1. monoclinic Ag2BaSiSe2S2 [C2, No. 5]: r2SCAN+rVV10 and r2SCAN maximum thickness-shear electromechanical coupling coefficient k² 3.1 %, maximum e31,f of a clamped film 0.29 C/m2, largest piezoelectric energy harvesting (PEH) figure of merit 0.7 GPa
2. tetragonal Nb3Te2 [I4/mmm, No. 139]: DFT-r2SCAN plasma frequency along the a axis 4.9 eV, Drude plasma energy ħω_p in the c direction 1.2 eV
3. trigonal TlAs2O6 [P-31m, No. 162]: DFT-r2SCAN energy above the convex hull 0.0 meV/atom, atomisation energy per atom 4.00 eV/atom, theoretical density 6.53 g/cm³, ΔHf (incl. SOC) -1.218 eV/atom
4. rhombohedral SrZnSe2O8 [R-3, No. 148], n-type conduction: HSE06 + spin-orbit coupling S (900 K, doping 1e+18 cm⁻³) -535 μV K⁻¹, S (900 K, doping 1e+19 cm⁻³) -339 μV K⁻¹, S (900 K, doping 1e+20 cm⁻³) -157 μV K⁻¹
5. rhombohedral ScZn2BiO6 [R3, No. 146], T = 600 K: DFT-r2SCAN Λ_median of heat-carrying phonons 17 nm, median phonon group velocity (heat-carrying modes) 2.9 km s⁻¹, median τ of heat-carrying phonons 4.8 ps
6. trigonal PtBiSbO6 [P-31c, No. 163]: DFT-r2SCAN (remark: without LO-TO splitting) top zone-centre optical mode 667 1/cm
7. rhombohedral LaAl3B4O12 [R32, No. 155], T = 300 K: DFT-r2SCAN lattice thermal conductivity along the a axis 10 W/(m K), lattice contribution to the b-axis thermal conductivity 10 W/(m K), lattice thermal conductivity along the c axis 9.4 W/(m K)
8. hexagonal Ga2CuAgO4 [P-6m2, No. 187], mobile holes (h⁺): r2SCAN + spin-orbit coupling (remark: The undoped crystal's own electrons and holes change the coefficient by 10 μV/K or more up to 10¹⁹ per cm³ at 600 K and up to 10²⁰ at 900 K, and the second set's often at heavier doping and lower temperature too. Those values, of which some even have their sign reversed, hang on the gap, and on giving electrons and holes the same relaxation time. r2SCAN usually makes a gap too narrow. HSE06 gives these bands a gap of 1.64 eV) S (600 K, doping 1e+18 cm⁻³) 16 μV K⁻¹, S (600 K, doping 1e+19 cm⁻³) 596 μV K⁻¹, S (600 K, doping 1e+20 cm⁻³) 428 μV K⁻¹, S (600 K, doping 1e+21 cm⁻³) 224 μV K⁻¹
9. GaAlSb2 [I-42d], at 600 K: r2SCAN+rVV10 lattice thermal conductivity along the a axis 18 W/(m K), lattice contribution to the b-axis thermal conductivity 18 W/(m K), lattice thermal conductivity along the c axis 17 W/(m K)
10. HgVO3 [P-1], at 300 K: r2SCAN+rVV10 median speed of heat-carrying phonons along the lowest-κ direction 1.0 km s⁻¹, median τph (heat carriers, lowest-κ direction) 8.3 ps
11. cubic SnCaF6 [Fm-3m, No. 225], mobile holes (h⁺): HSE06 + spin-orbit coupling (remark: The holes are so heavy that they may hop rather than move in bands, which the calculation assumes) S (900 K, doping 1e+18 cm⁻³) 903 μV K⁻¹, S (900 K, doping 1e+19 cm⁻³) 705 μV K⁻¹, S (900 K, doping 1e+20 cm⁻³) 506 μV K⁻¹, S (900 K, doping 1e+21 cm⁻³) 308 μV K⁻¹
12. tetragonal Ir2CaGe2 [I4/mmm, No. 139]: DFT-r2SCAN √⟨u²⟩ per Cartesian component for Ca at 298 K 0.090 Å, √⟨u²⟩ per Cartesian component for Ir at 298 K 0.066 Å, √⟨u²⟩ per Cartesian component for Ge at 298 K 0.069 Å